Calculated properties

The etch step (*Si)2SiF2 + HF(g) → (*Si)SiF3 + *SiH (HF breaking the Si-Si back bond; once the site has reacted with 1 F2) on Si(100)-(2×1), with one F on each dimer atom (1.18 nm² cell) was studied in transition-state theory on ωB97M-V//r²SCAN+rVV10 with a CCSD(T) cluster correction (remark: r2SCAN+rVV10 missed its lab check on barriers), where its log10 of the rate of crossing the barrier in s⁻¹ (from the gas at 1 Torr, per free site, 25 °C) equals -20.6, its log10 of the rate of crossing the barrier in s⁻¹ (from the gas at 1 Torr, per free site, 250 °C) equals -10.6, its log10 of the rate of crossing the barrier in s⁻¹ (from the gas at 1 Torr, per free site, 600 °C) equals -5.2, its log10 of the rate constant of crossing the barrier in s⁻¹ (from the adsorbed state, 25 °C) equals -15.6, its log10 of the rate constant of crossing the barrier in s⁻¹ (from the adsorbed state, 250 °C) equals -3.7 and its log10 of the rate constant of crossing the barrier in s⁻¹ (from the adsorbed state, 600 °C) equals 2.6.
Within transition-state theory on HSE06-D3(BJ)//r²SCAN+rVV10, the etch step (*Ge)(*GeH)2GeH + HCl(g) → (*Ge)(*GeH)GeHCl + *GeH2 (HCl breaking the Ge-Ge chain bond) on hydrogen-terminated germanium (110) with one Ge-H bond per top-layer atom (1.36 nm² surface cell) (remark: r2SCAN+rVV10 missed its lab check on barriers) is found to have a log10 of the rate of crossing the barrier in s⁻¹ (from the gas at 1 Torr, per free site, 25 °C) of -27.6, a log10 of the rate of crossing the barrier in s⁻¹ (from the gas at 1 Torr, per free site, 250 °C) of -14.3, a log10 of the rate of crossing the barrier in s⁻¹ (from the gas at 1 Torr, per free site, 600 °C) of -7.0, a log10 of the rate constant of crossing the barrier in s⁻¹ (from the adsorbed state, 25 °C) of -21.3 and a log10 of the rate constant of crossing the barrier in s⁻¹ (from the adsorbed state, 250 °C) of -6.9.
Within transition-state theory on rev-vdW-DF2//r²SCAN+rVV10, the reaction O-SiMe3* + H → O-SiMe2* + CH4 (ligand's removal by a hydrogen atom; following O-H* + SiMe3(NMe2) → O-SiMe3* + HNMe2; the grafted Si is bonded to one O of the surface) on α-cristobalite SiO2(101) with single silanols (one OH per surface Si) at 4.9 per nm² (1.63 nm² surface cell) (remark: not checked against measurements; a lower path may exist) is found to have a log10 of the rate of crossing the barrier in s⁻¹ (from the gas at 1 Torr, per free site, 100 °C) of -5.7, a log10 of the rate of crossing the barrier in s⁻¹ (from the gas at 1 Torr, per free site, 200 °C) of -3.5, a log10 of the rate of crossing the barrier in s⁻¹ (from the gas at 1 Torr, per free site, 300 °C) of -2.1 and a log10 of the rate of crossing the barrier in s⁻¹ (from the gas at 1 Torr, per free site, 400 °C) of -1.1.
Within transition-state theory on HSE06-D3(BJ)//r²SCAN+rVV10, the reaction Ge2H6(g) → GeH3* + GeH3* (dissociative adsorption; the two halves go to facing atoms of two dimer rows) at whichever two nearby dimer atoms give the lowest path (bare Si and bare Si) on clean Ge(001)-(2×1) surface with Si as the topmost atomic layer (2.56 nm² surface cell) (remark: r2SCAN+rVV10 missed its lab check on barriers; a state with two lone dangling bonds may have a lower, spin-polarized form) is found to have a log10 of the rate of crossing the barrier in s⁻¹ (from the gas at 1 Torr, per free site, 300 °C) of 3.7, a log10 of the rate of crossing the barrier in s⁻¹ (from the gas at 1 Torr, per free site, 400 °C) of 3.4, a log10 of the rate of crossing the barrier in s⁻¹ (from the gas at 1 Torr, per free site, 500 °C) of 3.2, a log10 of the rate constant of crossing the barrier in s⁻¹ (from the adsorbed state, 300 °C) of 7.5, a log10 of the rate constant of crossing the barrier in s⁻¹ (from the adsorbed state, 400 °C) of 8.2 and a log10 of the rate constant of crossing the barrier in s⁻¹ (from the adsorbed state, 500 °C) of 8.8.